Simulation summary

compound  system  theory  remark  result
N_O defect in a-In-Ga-Zn-O with a cation ratio of In:Ga:Zn = 2:1:3  at an O site with original bond lengths of 1.88 and 1.92 Å (Zn–O) and 2.04 Å (In–O)  DFT (r2SCAN)  a learned potential made the glass; not checked against measurements, and a related check on crystals missed; a single hole may be bound too weakly; one site in one model  transition level below conduction band (0/-1) -0.17 eV; transition level above valence band (0/-1) 1.36 eV
amorphous Al2O3  reaction Al-O + H2O → Al-OH + H-O of one molecule with one Al-O bond, at one 1.78 Å bond picked as typical, with the attacked Al bonded to 5 O, and the leaving O to 3 Al at angles of 129° and 136° to the bond  r²SCAN+rVV10  a learned potential made the glass; other bonds change too; the attacked bond doesn't fully break  zero-point correction to the reaction energy (from the free gas and the empty glass) 0.15 eV
glassy InGaZnO4  O atom (bonded to 2 In and 1 Ga; 3.34 Å from the defect) at interstitial H (charge +1; as a hydroxyl; nearest metals Ga at 2.5 Å, In at 2.7 Å, In at 2.8 Å, Ga at 3.1 Å and In at 3.1 Å)  DFT (r2SCAN)  such values missed their lab check; a learned potential made the glass  quadrupole coupling C_Q of ¹⁷O 5.36 MHz; field-gradient asymmetry η 0.51
the reaction CH2CHCH2O* → CH2CHCH2* + O* on Rh(111)  -  r²SCAN+rVV10//rev-vdW-DF2  the same calculation in rev-vdW-DF2 missed its lab check; the slab's lower magnetic state isn't used  activation barrier from the adsorbed reactant 0.82 eV
Si  complex formed by substitutional Pt and substitutional N (Pt_Si–N_Si), q = 0, S = 1/2, approximately C1 symmetry  PBEsol on HSE06 geometries  this charge is never the stable one  net spin on all the N atoms 0.02 electrons; net spin on all the Pt atoms 0.19 electrons; net spin on all the Si atoms 0.79 electrons
V_O defect in amorphous In-Zn oxide, In/Zn = 2/1  first shell of O site = 3 In, mean, n = 9 sites  hybrid DFT (HSE06)  a learned potential made the glass; not checked against measurements; the RPA puts such levels lower in energy; leaves out sites that trap nothing; some of its traps are shallow in r2SCAN, and may ionise in a larger cell  transition level below conduction band (+2/0, after any downhill hop at each charge) -0.40 eV
cassiterite (SnO2)  complex formed by the Sn vacancy and Ta substituting for Sn (V_Sn–Ta_Sn), charge -3, atom: Ta with 6 O at 1.83 to 2.15 Å, part of the defect  DFT (r2SCAN)  -  Bader charge of Ta (ground state) 2.90 e
interstitial vanadium inside the layer in free-standing monolayer 2H-MoSe2  -  hybrid DFT (HSE06)  such values missed their lab check  transition level above valence band (+1/0) 0.97 eV; transition level below conduction band (+1/0) 1.00 eV; transition level relative to the vacuum level (+1/0) -4.75 eV
one HF molecule on free-standing monolayer 1H-WS2 with two S vacancies, one in each face and as close as they can be  in the van der Waals well  r²SCAN+rVV10  the molecule can also react with the sheet  largest displacement of an atom of the sheet 0.01 Å; net spin moment 0.00 μB
In-Ga-O in the amorphous phase (In:Ga at. ratio 1:2)  Ga atom (bonded to 4 O; to 5 O without the defect; 2.03 Å from the defect) at an O vacancy holding one H (charge +1; as H on metal; the missing O was bonded to 1 In and 2 Ga; nearest metals Ga at 1.9 Å, Ga at 2.0 Å, In at 2.3 Å, In at 3.3 Å and Ga at 3.5 Å)  LAK on r²SCAN geometries  such values missed their lab check; a learned potential made the glass  quadrupole coupling C_Q of ⁷¹Ga -27.6 MHz
polar orthorhombic (Pca21) ZrO2 with S on 3.12% of the anion sites  variable-cell relaxation to zero stress, Zr32O62S2 supercell  r²SCAN+rVV10  not checked against measurements  Hill bulk modulus 202 GPa; Hill shear modulus 100 GPa
an O vacancy near the interface of amorphous SiO2 on amorphous InGaZnO4  3.1 Å into the amorphous InGaZnO4 from interface 2, total charge 0, reaction: the O vacancy + H2 → 2 H on its cations  r²SCAN+rVV10  one path at one site in one model; an end point may not be fully relaxed; the path dips below its end; not checked against measurements  energy of the final state relative to the neutral site alone and H2 in the gas 0.17 eV
the first transition state in the aqueous oxidation of the Si-H bond of Si(GeH3)F2-H (a cluster model of SiGe) by H2O2  3 further explicit waters, etchant at 1 mol/L, multistep oxidation; at this point: Si-O forms and H transfer  ωB97M-V/SMD//B3LYP-D4  -  Si-H Wiberg bond order (bond to the leaving group) 0.84; intrinsic atomic orbital charge on the central Si 1.34 e; intrinsic atomic orbital charge on the leaving H -0.21 e; Si-O Wiberg bond order (forming bond) 0.39
natively oxidised molybdenum (modelled by amorphous MoO3 with 4.1 OH per square nanometre) against amorphous SiO2 with 4.1 OH per square nanometre  initial uptake of tricarbonyl(1,3-cyclohexadiene)ruthenium with no inhibitor, partial pressure of the precursor: 10 Pa  transition-state theory on rev-vdW-DF2//r²SCAN+rVV10 (no better than guessing on published processes)  this method missed its lab check on sticking probabilities; first steps on ideal surfaces, not a film's selectivity; one patch of a glass that a learned potential made; the limits are for a further step that takes 1 s or no time; the slab has a lower form; this approach missed its lab check on selectivity; uptake on SiO2 may be too low; uptake on oxidised Mo is rough  lower limit of log10 of the uptake rate on oxidised Mo over that on SiO2 (150 °C) -3.2; lower limit of log10 of the uptake rate on oxidised Mo over that on SiO2 (250 °C) -2.6; lower limit of log10 of the uptake rate on oxidised Mo over that on SiO2 (350 °C) -2.2; upper limit of log10 of the uptake rate on oxidised Mo over that on SiO2 (150 °C) 7.7; upper limit of log10 of the uptake rate on oxidised Mo over that on SiO2 (250 °C) 8.0; upper limit of log10 of the uptake rate on oxidised Mo over that on SiO2 (350 °C) 6.5
a free-standing (010) film of 4 cation layers cut from polar orthorhombic (Pca21) ZrO2  polar axis c, with 2 × (O replaced by 2 F) on each face per 27 Å² cell  r²SCAN on r²SCAN+rVV10 geometries  not checked against measurements; it may have no barrier to the lower form; only metastable  surface energy (mean of both faces, relative to the crystal and free HF and H2O at 0 K) -1.1 J/m2; energy relative to the bulk monoclinic (P21/c) phase and free HF and H2O at 0 K -420.8 meV per cation; energy change from the bare film (per O replaced by 2 F, taking up HF and giving off H2O, negative if favorable) -2.485 eV; magnitude of the difference between its faces' vacuum levels 1.77 eV
amorphous SiO2 with a surface Si-CH3 density of 4.1 nm⁻²  etch step (*O)3Si(CH3) + HF(g) + NH3(g) → (*O)2SiF(CH3) + *OH + NH3(g) (HF breaking the Si-O back bond, with NH3 as the proton's relay), reacting Si initially has nearest neighbors O at 1.62, 1.64 and 1.67 Å and C at 1.85 Å and loses its bond to the one at 1.62 Å, 1.45 nm² cell  transition-state theory on HSE06-D3(BJ)//r²SCAN+rVV10  r2SCAN+rVV10 missed its lab check on barriers; may include the release of crowding strain; one patch of a glass that a learned potential made; one site of one small amorphous model; the products lie above the transition state  log10 of the rate constant of crossing the barrier in s⁻¹ (from the adsorbed state, 25 °C) -0.7; log10 of the rate constant of crossing the barrier in s⁻¹ (from the adsorbed state, 250 °C) 4.5; log10 of the rate constant of crossing the barrier in s⁻¹ (from the adsorbed state, 600 °C) 7.3